{"compound": "tantalum tin sulfide TaSnS4", "space_group": "P2/m, #10", "system": "on the lattice of TaPtS4", "method": "rev-vdW-DF2", "density of states N(E) averaged over approximately EF ± 0.2 eV [states/eV per atom]": 0.392}
{"compound": "V2N", "space_group": "I41/amd", "system": "+3.38% shear strain between [110] and [001]", "method": "revPBE", "density of states N(E) averaged over approximately EF ± 0.2 eV [states/eV per atom]": 0.878}
{"compound": "Nb4AsP3", "space_group": "Pmm2, #25", "system": "+1.5% uniaxial strain along [010], other dimensions held", "method": "PBEsol", "remark": "doubtful", "density of states N(E) averaged over approximately EF ± 0.2 eV [states/eV per atom]": 0.138}
{"compound": "iron tantalum selenide FeTaSe4", "space_group": "Cmmm, #65", "method": "PBE", "remark": "not the ground state", "density of states N(E) averaged over approximately EF ± 0.2 eV [states/eV per atom]": 0.758, "spin polarisation in the vicinity of the Fermi level [%]": -29.69, "largest atomic spin magnetic moment [μB]": 1.354}
{"compound": "Ga4N3P", "space_group": "P3m1, #156", "method": "LDA", "density of states N(E) averaged over approximately EF ± 0.2 eV [states/eV per atom]": 0.053}
{"compound": "scandium aluminum phosphide Sc2AlP3", "space_group": "P-6m2, #187", "method": "r2SCAN", "density of states N(E) averaged over approximately EF ± 0.2 eV [states/eV per atom]": 0.157}
{"compound": "Na-Au compound Na2Au", "space_group": "I4/mcm, #140", "method": "PBE", "density of states N(E) averaged over approximately EF ± 0.2 eV [states/eV per atom]": 0.308}
{"compound": "hexagonal close-packed Mn", "method": "PBE", "density of states N(E) averaged over approximately EF ± 0.2 eV [states/eV per atom]": 1.374}
{"compound": "TaHfCN", "space_group": "R3m, #160", "method": "LDA", "density of states N(E) averaged over approximately EF ± 0.2 eV [states/eV per atom]": 0.286, "average Fermi velocity [10⁵ m/s]": 7.964}
{"compound": "Ta2ZrCN2", "space_group": "Pm, #6", "method": "PBE", "density of states N(E) averaged over approximately EF ± 0.2 eV [states/eV per atom]": 0.444}
{"compound": "Ti2Nb2CN3", "space_group": "Pmmm, #47", "method": "LDA", "remark": "doubtful: the k-mesh, or the interpolation on it, may be too coarse", "density of states N(E) averaged over approximately EF ± 0.2 eV [states/eV per atom]": 0.400}
{"compound": "WC-type MoP", "system": "-1% biaxial strain in the (0001) plane", "method": "PBE", "density of states N(E) averaged over approximately EF ± 0.2 eV [states/eV per atom]": 0.379, "average Fermi velocity [10⁵ m/s]": 6.383, "strain energy per atom [meV atom⁻¹]": 3.449, "mean biaxial stress (tension positive) [GPa]": -3.864}
{"compound": "TaMoIr3Co3", "space_group": "Amm2", "system": "+1.5% biaxial strain in the (010) plane, other dimensions held", "method": "PBEsol", "density of states N(E) averaged over approximately EF ± 0.2 eV [states/eV per atom]": 0.759, "strain energy per atom [meV atom⁻¹]": 13.32, "mean biaxial stress (tension positive) [GPa]": 10.66}
{"compound": "hcp La", "system": "+1.6% biaxial strain in the (0001) plane, other dimensions held", "method": "r2SCAN", "density of states N(E) averaged over approximately EF ± 0.2 eV [states/eV per atom]": 1.957, "average Fermi velocity [10⁵ m/s]": 3.448, "strain energy per atom [meV atom⁻¹]": 3.860, "mean biaxial stress (tension positive) [GPa]": 0.909}
{"compound": "ZnSiSb2", "space_group": "P3m1, #156", "system": "+2.4% uniaxial strain along [0001]", "method": "LDA", "density of states N(E) averaged over approximately EF ± 0.2 eV [states/eV per atom]": 0.287, "strain energy per atom [meV atom⁻¹]": 4.662, "uniaxial normal stress (compression negative) [GPa]": 2.243}
{"compound": "titanium niobium molybdenum nitride Ti2Nb2MoN5", "space_group": "Cm, #8", "system": "+3.6% biaxial strain in the (001) plane", "method": "PBEsol", "density of states N(E) averaged over approximately EF ± 0.2 eV [states/eV per atom]": 0.502, "strain energy per atom [meV atom⁻¹]": 43.07, "mean biaxial stress (tension positive) [GPa]": 18.29}
{"compound": "Ti3Co3Ge2Si", "space_group": "P-6, #174", "system": "+2% biaxial strain in the (0001) plane", "method": "WC", "density of states N(E) averaged over approximately EF ± 0.2 eV [states/eV per atom]": 0.922}
{"compound": "hafnium titanium germanide HfTiGe2", "space_group": "P2_1/m, #11", "method": "LDA", "remark": "doubtful", "density of states N(E) averaged over approximately EF ± 0.2 eV [states/eV per atom]": 0.271}
{"compound": "CuZr", "space_group": "Pm-3m", "system": "-2% biaxial strain in the (111) plane", "method": "r2SCAN", "remark": "doubtful: the average over energy may be far from the value at the Fermi level itself, and can even change the other way", "density of states N(E) averaged over approximately EF ± 0.2 eV [states/eV per atom]": 1.343}
{"compound": "molybdenum titanium nitride Mo4TiN5", "space_group": "R-3m, #166", "system": "on the lattice of Zr4TiN5", "method": "TPSS", "density of states N(E) averaged over approximately EF ± 0.2 eV [states/eV per atom]": 0.637}
{"compound": "yttrium gallium nitride YGaN2", "space_group": "P4/mmm, #123", "system": "on the lattice of YInN2", "method": "AM05", "remark": "doubtful", "density of states N(E) averaged over approximately EF ± 0.2 eV [states/eV per atom]": 0.162}
{"compound": "hafnium zirconium nitride HfZrN2", "space_group": "P4/mmm, #123", "system": "+1.6% biaxial strain in the (001) plane", "method": "PBE", "density of states N(E) averaged over approximately EF ± 0.2 eV [states/eV per atom]": 0.326, "average Fermi velocity [10⁵ m/s]": 9.747, "strain energy per atom [meV atom⁻¹]": 10.33, "mean biaxial stress (tension positive) [GPa]": 8.511}
{"compound": "zirconium tantalum hafnium nitride ZrTaHf2N4", "space_group": "R-3m, #166", "method": "PBE", "density of states N(E) averaged over approximately EF ± 0.2 eV [states/eV per atom]": 0.352}
{"compound": "copper titanium oxide CuTiO2", "space_group": "R-3m, #166", "system": "+1.5% biaxial strain in the (0001) plane", "method": "PBEsol", "density of states N(E) averaged over approximately EF ± 0.2 eV [states/eV per atom]": 0.630, "average Fermi velocity [10⁵ m/s]": 2.690, "strain energy per atom [meV atom⁻¹]": 3.543, "mean biaxial stress (tension positive) [GPa]": 3.434}
{"compound": "B2 HfRu", "method": "RPBE", "density of states N(E) averaged over approximately EF ± 0.2 eV [states/eV per atom]": 0.235, "average Fermi velocity [10⁵ m/s]": 6.592}
{"compound": "Ru-Cu-Al compound RuCuAl2", "space_group": "P4/mmm, #123", "method": "PBEsol", "density of states N(E) averaged over approximately EF ± 0.2 eV [states/eV per atom]": 0.298, "average Fermi velocity [10⁵ m/s]": 6.629, "polycrystalline shear modulus in the Voigt-Reuss-Hill approximation [GPa]": 90.89, "E_VRH [GPa]": 231.6, "C11 [GPa]": 267.0, "C12 [GPa]": 126.1}
{"compound": "Sn2SSe2Te", "space_group": "P3m1, #156", "system": "at 6 GPa", "method": "PBE+D3(BJ)", "density of states N(E) averaged over approximately EF ± 0.2 eV [states/eV per atom]": 0.513}
{"compound": "In2NAs", "space_group": "R3m, #160", "method": "PBEsol", "density of states N(E) averaged over approximately EF ± 0.2 eV [states/eV per atom]": 0.185}
{"compound": "molybdenum rhenium phosphide MoReP2", "space_group": "P-3m1, #164", "method": "SCAN", "density of states N(E) averaged over approximately EF ± 0.2 eV [states/eV per atom]": 0.416}
{"compound": "Th-Fe compound ThFe2", "space_group": "Fd-3m, #227", "system": "on the lattice of ThOs2", "method": "PBEsol", "density of states N(E) averaged over approximately EF ± 0.2 eV [states/eV per atom]": 1.219, "spin polarisation in the vicinity of the Fermi level [%]": -53.85, "polycrystalline shear modulus in the Voigt-Reuss-Hill approximation [GPa]": 23.76, "E_VRH [GPa]": 63.35, "C11 [GPa]": 92.20, "C12 [GPa]": 48.96}
{"compound": "Co6Ge2Si", "space_group": "P-6, #174", "method": "r2SCAN", "density of states N(E) averaged over approximately EF ± 0.2 eV [states/eV per atom]": 0.767, "spin polarisation in the vicinity of the Fermi level [%]": -62.03, "largest atomic spin magnetic moment [μB]": 1.350}
{"compound": "Fe", "space_group": "Im-3m, #229", "system": "+1.6% biaxial strain in the (001) plane", "method": "PBEsol", "density of states N(E) averaged over approximately EF ± 0.2 eV [states/eV per atom]": 0.936, "average Fermi velocity [10⁵ m/s]": 4.265, "spin polarisation in the vicinity of the Fermi level [%]": 42.18, "largest atomic spin magnetic moment [μB]": 2.088, "experimental value": "unstrained Fe (bcc, Im-3m): ordered moment = 2.2 μB (for Fe, 0 K, neutron diffraction)"}